Calculated properties

According to HSE06+D3, YAu3(NO2)4(NO3)16 (P-1) has a calculated E<sub>g</sub>^SOC of 3.51 eV, a calculated density of 2.89 g/cm3 and an energy relative to the most stable decomposition products of 8 meV per atom.

According to HSE, triclinic NbSb<sub>7</sub>F<sub>40</sub> (#2) has a calculated E<sub>g</sub>^SOC of 6.05 eV.

At the r2SCANh level, triclinic Ag<sub>8</sub>Ga<sub>7</sub>SbSe<sub>8</sub>S<sub>8</sub> (#1) shows a calculated E<sub>g</sub>^SOC of 1.74 eV, a calculated density of 5.21 g/cm3 and an energy relative to the most stable decomposition products of 38 meV per atom.

According to HSE, monoclinic Pr<sub>15</sub>SbI<sub>16</sub>O<sub>80</sub> (#5) (remark: 4f levels left out) has a calculated E<sub>g</sub>^SOC of 2.72 eV.

According to HSEsol, rhombohedral Mg<sub>24</sub>Zn<sub>8</sub>Te<sub>31</sub>Se (#160) has a calculated E<sub>g</sub>^SOC of 2.40 eV, a calculated density of 4.22 g/cm3 and an energy relative to the most stable decomposition products of 18 meV per atom.

At the HSE level, cubic ordered AlAs<sub>0.875</sub>P<sub>0.125</sub> (#216) shows a calculated E<sub>g</sub>^SOC of 1.93 eV, a calculated density of 3.54 g/cm3 and an energy relative to the most stable decomposition products of 4 meV per atom.

At the HSEsol level, In8As7NS32 (I-4) shows a calculated E<sub>g</sub>^SOC of 2.68 eV, a calculated density of 3.48 g/cm3 and an energy relative to the most stable decomposition products of 145 meV per atom.

At the r2SCANh level, monoclinic Ti<sub>12</sub>Sn<sub>3</sub>O<sub>28</sub>(CO<sub>4</sub>) (#5) shows a calculated E<sub>g</sub>^SOC of 3.80 eV, a calculated density of 4.87 g/cm3 and an energy relative to the most stable decomposition products of 112 meV per atom.

At the HSEsol level, tetragonal PbMg<sub>8</sub>Cd<sub>23</sub>Se<sub>32</sub> (#111) shows a calculated E<sub>g</sub>^SOC of 1.23 eV, a calculated density of 5.16 g/cm3 and an energy relative to the most stable decomposition products of 23 meV per atom.

According to PBE0, orthorhombic Bi<sub>24</sub>V<sub>2</sub>O<sub>41</sub> (#16) has a calculated E<sub>g</sub>^SOC of 3.27 eV, a calculated density of 8.73 g/cm3 and an energy relative to the most stable decomposition products of -6 meV per atom.

According to HSE, triclinic PbTe<sub>7</sub>S<sub>8</sub>O<sub>32</sub> (#1) has a calculated E<sub>g</sub>^SOC of 2.09 eV, a calculated density of 4.18 g/cm3 and an energy relative to the most stable decomposition products of 172 meV per atom.

According to r2SCANh, tetragonal Mg<sub>8</sub>Cd<sub>4</sub>Zn<sub>3</sub>SnS<sub>16</sub> (#119) has a calculated E<sub>g</sub>^SOC of 1.69 eV, a calculated density of 3.29 g/cm3 and an energy relative to the most stable decomposition products of 66 meV per atom.